Relaxed structures from a DFT study of interstitial Ag near the interface of amorphous Al2O3 on amorphous InGa3Zn2O8

They can include metastable forms and reference structures, such as a clean host or a free molecule. Learned potentials proposed many of the starting structures, and made any amorphous part.

A periodic cell (AgAl104Ga60In20O316Zn40, charge +1), relaxed in HSE06:
541
Lattice="11 11 0 -11 11 0 0 0 25.3497" pbc="T T T"
Ga -2.611 14.728 0.028
Ga -2.637 3.932 0.194
O -3.173 9.364 0.219
O 7.928 9.36 0.203
O -1.315 16.085 0.174
O 0.277 10 0.28
In 2.492 14.877 0.285
O 0.361 20.971 0.265
In 2.526 3.902 0.353
Zn -3.738 11.228 0.538
O -5.4 7.176 0.644
Zn 7.559 11.301 0.677
Zn -7.363 11.743 0.662
Zn 3.577 11.737 0.666
Ga -1.438 9.152 0.943
Ga -5.43 16.141 0.914
Ga 5.531 16.215 0.939
Ga -1.331 20.14 0.891
O 3.738 5.502 1.005
O 6.121 7.078 0.952
Ga 3.219 7.293 0.997
Ga 3.525 18.327 0.954
O -2.098 5.503 1.125
O -5.275 14.139 1.147
O 3.687 16.446 1.13
In -0.098 6.209 1.21
O 1.418 7.756 1.186
O 5.819 14.199 1.177
In 0.233 17.24 1.191
O 1.63 18.831 1.197
Ag -2.732 17.339 1.519
O -1.998 2.876 1.574
Zn -0.052 2.934 1.648
O 0.363 1.047 1.725
O 3.271 10.16 1.732
O 0.181 12.18 1.695
O -8.037 13.352 1.659
O 2.971 13.357 1.651
Zn -0.332 14.082 1.669
O -7.64 10.206 1.758
O -2.316 14.244 1.79
Zn -9.484 9.797 1.875
Zn 1.422 9.781 1.867
O 9.007 10.556 2.14
O -2.027 10.531 2.177
O -4.728 11.368 2.201
O 6.297 11.38 2.16
O -1.029 18.794 2.237
O -1.143 7.812 2.329
O 0.716 4.546 2.353
O 0.656 15.57 2.409
O 3.999 7.769 2.615
Ga -4.947 13.11 2.612
Ga 6.046 13.121 2.599
O -7.03 7.856 2.744
O -5.01 5.533 2.776
Zn -2.711 6.433 2.767
O -4.968 16.335 2.8
Ga 5.708 7.207 3.059
O -3.764 8.015 3.101
Ga -0.718 11.425 3.112
Ga 10.304 11.441 3.114
Zn -2.308 3.701 3.247
Ga -5.382 7.299 3.349
O 7.328 8.037 3.318
Zn -2.934 15.134 3.345
Ga 3.86 9.995 3.438
Ga -8.185 13.05 3.441
Ga 2.799 13.09 3.427
Ga -7.117 9.926 3.475
In -3.705 10.021 3.468
In 7.293 10.098 3.476
O 0.382 9.878 3.562
O 0.403 20.898 3.576
O -6.362 13.536 3.849
O 4.652 13.563 3.837
O 0.994 6.786 3.898
Ga -0.274 8.111 3.944
O 7.29 13.469 3.91
Zn 4.756 15.598 3.879
Ga -0.21 19.143 3.863
O -3.788 13.479 4.012
Zn -6.24 15.567 3.991
O 0.993 17.8 3.961
Ga 1.255 4.877 4.09
O -8.146 11.393 4.138
O 2.832 11.428 4.112
Ga 1.257 15.873 4.107
Zn 2.879 7.169 4.21
O -0.985 1.883 4.269
O -2.305 5.254 4.295
Zn 2.861 18.173 4.301
O -5.565 9.789 4.427
O 5.425 9.869 4.36
O -0.973 12.744 4.37
O 1.764 3.003 4.561
O 1.756 14.005 4.579
Zn -2.729 18.105 4.65
O 3.101 5.254 4.674
O 3.106 16.238 4.676
O -2.517 16.279 4.75
O 2.997 8.96 4.906
O 5.185 7.232 4.996
O -8.031 8.962 5.023
O -2.457 10.657 5.01
O 8.64 10.733 4.954
Zn -9.386 10.377 5.137
Zn 1.6 10.355 5.092
O -5.883 7.232 5.167
Ga -2.687 12.524 5.219
Ga 8.309 12.573 5.196
O -1.211 19.027 5.43
Ga 5.465 13.479 5.548
O -0.95 8.038 5.623
Ga -5.553 13.42 5.568
O 5.901 15.28 5.603
O -5.179 15.228 5.71
O 0.533 4.717 5.838
Zn -0.296 13.893 5.838
O 0.498 15.701 5.834
Zn -0.29 2.931 5.869
Ga 4.651 8.856 5.867
Ga -6.388 8.866 5.992
O 6.647 12.197 6.102
In -3.199 4.998 6.192
O -4.356 12.18 6.174
Zn 4.772 5.958 6.355
Zn 4.793 16.852 6.421
O -2.244 2.881 6.498
In 2.443 3.849 6.521
In 2.428 14.868 6.524
Zn -0.251 6.356 6.595
O -2.212 13.787 6.575
In -3.315 15.754 6.644
In -1.923 9.535 6.715
In 9.174 9.683 6.719
O 0.63 10.295 6.701
O 4.041 13.456 6.727
Zn -0.26 17.244 6.728
O 0.52 21.251 6.678
O -6.995 13.397 6.75
O 4.54 10.443 6.919
O -6.472 10.444 7.024
O 7.134 9.213 7.188
O -3.945 9.148 7.254
Ga 6.294 10.832 7.332
O 0.953 2.448 7.449
Ga -4.695 10.81 7.385
O 1.339 18.059 7.429
O -1.831 5.75 7.457
O 1.333 7.068 7.488
O 0.952 13.498 7.468
O -1.829 16.783 7.617
O -4.758 17.088 7.64
O 3.639 5.105 7.713
O -4.711 6.003 7.67
O 4.238 8.049 7.676
Zn 1.492 11.634 7.745
O 3.607 16.087 7.741
O -6.81 8.052 7.807
Ga 0.864 8.762 7.787
Zn -9.547 11.557 7.832
Ga 0.87 19.732 7.799
O -2.152 11.191 8.132
O 8.921 11.29 8.136
Ga 4.437 12.922 8.433
O -0.897 19.726 8.38
O -0.88 8.829 8.469
Ga -6.556 12.91 8.46
In -2.961 13.123 8.534
In 8.039 13.233 8.476
Ga 3.86 9.778 8.579
Zn 2.878 6.73 8.699
Ga -7.145 9.79 8.7
O -4.892 12.123 8.746
O 6.126 12.168 8.672
O -3.908 14.988 8.748
Zn 2.883 17.685 8.714
In -4.844 7.811 8.807
In 6.176 7.859 8.769
O 3.15 11.717 8.837
O 2.07 9.47 8.933
O -8.995 9.589 8.89
O -7.85 11.744 8.932
Ga -5.657 15.859 8.866
Ga 5.449 15.825 8.965
O -3.878 3.991 9.092
Ga 0.375 2.761 9.221
Zn -2.226 5.148 9.23
Ga 0.358 13.733 9.241
Zn -2.152 16.078 9.365
O -1.352 3.225 9.518
O 5.463 9.717 9.572
O -1.375 14.202 9.572
O 4.474 14.29 9.646
O 0.272 0.9 9.733
O -5.548 9.661 9.683
O 0.259 11.866 9.703
O -6.495 14.306 9.656
O 1.631 3.958 9.838
Ga -1.396 10.921 9.828
O 4.827 6.318 9.939
Ga -1.496 7.904 9.923
Ga 9.594 11.011 9.864
O 1.585 14.956 9.866
Ga -1.528 18.895 9.874
O -6.145 6.284 9.987
O -3.213 7.294 9.973
O -3.246 18.325 9.977
O -0.914 6.236 10.349
Zn 1.957 11.029 10.34
Zn -9.047 11.111 10.427
Zn 6.264 11.259 10.545
O -0.953 17.261 10.463
Zn -4.728 11.206 10.603
O -2.783 12.005 10.585
O 8.194 12.042 10.594
O 2.081 17.921 10.61
O 2.143 6.925 10.659
Ga 3.093 3.347 10.841
Ga 3.074 14.343 10.835
O -1.205 20.475 10.935
O -1.2 9.458 11.006
In 0.76 5.43 11.176
In 0.735 16.395 11.224
O -8.031 9.803 11.354
O 2.998 9.803 11.357
O 2.44 12.736 11.495
O -8.544 12.775 11.581
In -1.864 2.634 11.668
Ga 4.41 6.378 11.747
In -1.832 13.565 11.731
Zn -3.163 6.328 11.76
Zn -3.173 17.322 11.754
Ga 4.447 17.358 11.793
Ga 2.206 8.299 11.931
Ga 2.198 19.269 11.894
O -0.035 3.588 11.983
O 3.566 4.67 12.045
O 3.564 15.657 12.046
O -5.684 11.993 12.103
O 5.326 12.03 12.065
O -0.024 14.537 12.085
O -2.837 15.434 12.106
O -2.805 4.471 12.165
O -4.922 6.922 12.428
O 6.055 6.917 12.397
Zn 3.691 11.152 12.545
Zn -7.301 11.092 12.608
O -0.684 1.132 12.822
O -0.694 12.032 12.826
Ga 1.081 12.521 12.793
Ga -1.148 20.076 12.787
Ga 1.109 1.539 12.876
Ga -1.135 9.098 12.872
O -2.523 18.855 12.941
O 3.498 7.465 12.999
O -2.499 7.849 12.982
O 0.638 8.327 13.016
O 3.484 18.459 12.991
O 0.619 19.305 12.967
O 0.645 5.656 13.297
O 0.708 16.622 13.304
Ga -4.802 12.84 13.437
Ga 6.196 12.861 13.415
Ga 6.72 8.246 13.53
O 1.988 11.054 13.519
Ga -4.253 8.243 13.573
O -9.02 11.052 13.571
O -2.956 13.091 13.624
O 8.039 13.119 13.622
Al 0.063 4.071 13.703
O -4.993 14.651 13.69
O 5.995 14.667 13.694
Zn 4.141 4.149 13.779
O -4.435 10.034 13.816
O 6.557 10.038 13.783
Al -3.169 15.088 13.819
Zn 4.117 15.133 13.787
Al -3.179 4.096 13.851
Al 0.168 15.048 13.863
O 1.397 13.778 14.033
O 1.293 2.874 14.085
Al 0.724 7.059 14.298
O 9.708 10.038 14.348
Al 0.731 18.051 14.26
O -1.271 10.016 14.461
O -1.449 4.046 14.604
Ga -1.544 11.928 14.599
Ga 9.449 11.969 14.566
O -1.465 15.027 14.585
O -3.495 5.607 14.813
Al 3.763 7.494 14.834
O -3.489 16.602 14.788
Al -7.249 7.508 14.857
O 4.235 5.708 15.033
O 4.211 16.708 15.026
O -5.21 7.612 15.116
O 5.803 7.612 15.099
O -7.603 9.305 15.119
O 3.406 9.3 15.093
O -5.472 12.353 15.139
O 5.542 12.363 15.126
Al -8.973 10.465 15.223
Al 2.043 10.474 15.151
O 2.118 6.791 15.283
O -0.645 7.284 15.347
Al 6.503 10.844 15.317
O 2.097 17.816 15.288
O -0.673 18.275 15.26
Al -4.514 10.835 15.356
O 3.321 3.438 15.505
O 3.323 14.432 15.524
Al -5.115 5.799 15.647
Al -5.095 16.784 15.636
Al -2.21 6.499 15.744
Al -2.212 17.48 15.733
Al 1.515 13.508 15.815
O 0.841 15.29 15.843
Al -1.047 19.993 15.801
O -0.453 1.919 15.884
Al 1.461 2.535 15.859
Al 2.585 5.131 15.894
O -2.916 11.371 15.928
O 8.104 11.364 15.905
O -0.42 12.914 15.857
Al 2.543 16.131 15.859
Al -1.007 8.996 15.97
O 0.728 9.655 16.045
O 0.885 4.298 16.126
O -2.695 8.22 16.108
O -8.713 11.985 16.052
O 2.338 11.951 16.058
O -2.686 19.221 16.09
O 0.636 20.656 16.062
Al -6.186 13.694 16.178
Al 4.834 13.706 16.174
Al -1.129 3.581 16.4
Al -1.133 14.561 16.377
O -5.237 9.79 16.55
O 5.789 9.806 16.521
O -5.136 15.118 16.494
O 5.857 15.136 16.497
Al 6.635 8.214 16.734
Al 4.122 9.365 16.724
Al -4.36 8.217 16.762
Al -6.902 9.347 16.789
O -2.846 2.875 16.947
O -1.949 5.19 16.937
O -1.946 16.179 16.937
O -6.921 7.625 16.995
O 4.129 7.657 17.014
O -2.819 13.864 16.957
O -4.251 6.377 17.191
O -4.234 17.37 17.176
Al -3.612 4.428 17.364
Al -3.609 15.4 17.366
Al -2.949 12.207 17.498
Al 8.065 12.213 17.471
O 2.725 5.323 17.632
O -8.131 10.193 17.587
O 2.631 16.291 17.603
O 2.984 10.199 17.655
O -6.639 12.921 17.652
O 4.406 12.946 17.666
O 1.611 2.548 17.815
Al 1.228 9.631 17.774
O 1.64 13.58 17.771
Al 1.125 20.607 17.816
Al -8.282 12.019 17.918
Al 2.782 12.03 17.916
O -0.703 9.133 18.102
Al 2.918 17.963 18.137
O -0.627 3.473 18.226
Al 1.272 4.359 18.237
Al 2.969 6.994 18.161
O 1.504 7.968 18.24
O -0.573 14.485 18.203
O 6.638 11.612 18.335
O 1.476 18.946 18.267
O -0.699 20.108 18.265
O -4.373 11.62 18.352
Al 1.276 15.342 18.372
O -4.053 8.525 18.489
O 6.934 8.535 18.46
O -1.504 11.843 18.457
O 9.435 11.824 18.514
Al 0 1.823 18.573
O 0.22 5.743 18.594
O -10.047 11.222 18.605
O 1.022 11.226 18.593
Al 0.045 12.824 18.552
O 0.209 16.739 18.617
Al -3.637 6.832 18.944
Al -3.666 17.835 18.931
Al -1.429 5.067 18.965
Al -0.141 7.447 18.96
Al -1.437 16.066 18.96
Al -0.17 18.44 19.022
O -3.388 4.788 19.086
O -1.895 6.873 19.093
O -3.408 15.734 19.094
O -1.931 17.843 19.111
Al -5.811 12.515 19.186
Al 5.239 12.557 19.207
Al -1.404 10.291 19.332
Al 6.487 10.068 19.37
Al 9.544 10.267 19.4
O -6.261 9.343 19.514
Al -4.541 10.005 19.458
O 4.863 9.35 19.717
O -7.561 11.908 19.654
O 3.511 11.935 19.671
O 3.595 17.772 19.734
O 3.564 6.833 19.793
O 1.984 4.271 20.033
O -4.919 6.446 20.11
O 6.055 6.428 20.088
O 6.083 13.908 20.111
O 1.971 15.266 20.092
O -2.9 10.18 20.194
O -5.038 13.874 20.15
O 0.547 1.916 20.279
O 8.037 10.038 20.258
O 0.599 12.925 20.266
Al -6.009 7.845 20.535
Al -9.929 11.172 20.49
Al 1.136 11.168 20.478
Al -4.799 15.67 20.495
Al 6.253 15.7 20.509
O -8.849 9.734 20.581
O 2.248 9.746 20.621
Al -7.154 10.429 20.641
O -5.282 11.397 20.591
O 5.813 11.469 20.635
O -1.128 4.722 20.701
O 0.295 7.518 20.677
Al 5.016 7.821 20.674
Al 3.916 10.496 20.701
O -1.123 15.706 20.706
O 0.258 18.451 20.745
Al 3.019 5.513 20.801
O -0.419 10.35 20.761
Al 3.076 16.494 20.805
O -0.491 21.381 20.827
Al 1.409 3.073 21.21
Al 1.408 14.058 21.302
O 4.465 4.669 21.433
O -4.639 8.746 21.365
O 4.493 15.581 21.356
Al 0.143 5.85 21.538
Al 1.836 8.157 21.543
Al -4.394 12.696 21.459
Al 6.67 12.827 21.459
Al 1.819 19.151 21.527
Al 0.231 16.755 21.596
O 6.355 8.501 21.722
O -2.705 13.23 21.723
O -7.276 8.268 21.814
Al -3.27 9.658 21.844
O 1.899 6.265 21.926
O 3.708 8.145 21.94
Al 7.716 9.51 21.922
Al -2.154 14.975 21.921
O 1.988 17.298 21.911
O -3.704 4.85 22.015
O 8.352 13.305 21.967
O -3.735 15.848 21.994
Al -2.046 4.148 22.121
O 2.826 13.439 22.223
O -8.212 13.464 22.205
O -9.891 11.413 22.291
O 1.144 11.417 22.269
O 0.537 4.012 22.384
O -7.009 10.943 22.468
O 4.024 10.909 22.53
O 0.61 15.062 22.458
Al -0.265 10.235 22.58
Al -6.768 14.38 22.618
Al 4.255 14.385 22.635
Al -0.261 21.186 22.61
O -1.812 9.119 22.703
O -1.767 20.021 22.722
O -1.047 6.089 22.815
O -3.847 11.152 22.774
O -5.284 13.438 22.828
O 5.739 13.441 22.832
O 7.213 11.037 22.889
O 0.901 8.864 23.038
Al -8.418 11.856 23.016
O -0.865 16.973 22.985
O 0.949 19.854 23.037
Al 2.597 11.855 23.051
O -5.875 6.419 23.321
Al -4.321 5.762 23.408
Al -6.695 7.914 23.413
Al -5.528 10.794 23.445
Al -2.315 12.608 23.395
Al -4.281 16.764 23.424
Al -1.653 7.531 23.52
Al 4.306 7.935 23.544
Al 8.523 12.311 23.453
Al 5.489 10.787 23.564
O -1.736 14.441 23.61
Al -1.536 18.457 23.567
O 5.195 6.471 23.712
O -0.934 11.564 23.824
O -1.671 3.804 23.916
O 10.044 11.481 23.886
Al 0.087 4.048 24.041
O -3.327 7.127 23.972
O -5.489 9.13 24.036
O -3.223 18.076 24.004
Al -0.123 15.417 24.1
O 5.473 9.138 24.255
O -6.887 14.456 24.382
O 4.15 14.489 24.39
O -7.973 8.056 24.609
O 2.937 8.06 24.667
O -8.794 11.651 24.689
O 2.114 11.767 24.708
Al -5.233 13.58 24.717
Al 5.782 13.597 24.747
O -4.3 4.595 24.801
Al 1.073 8.476 24.781
O -3.365 12.934 24.848
O 7.599 12.908 24.848
O -4.259 15.536 24.78
Al 1.22 19.45 24.772
O -5.717 11.806 24.901
O 5.18 11.874 24.912
O 1.23 16.338 24.915
O 0.578 2.663 25.048
O 0.979 5.207 25.019
O -0.694 7.793 24.997
Al -4.343 8.175 25.002
Al 6.743 8.153 25.02
O -0.563 18.791 25.003
O 0.401 13.847 25.104
Al 0.48 0.816 25.201
Al 0.391 11.973 25.203
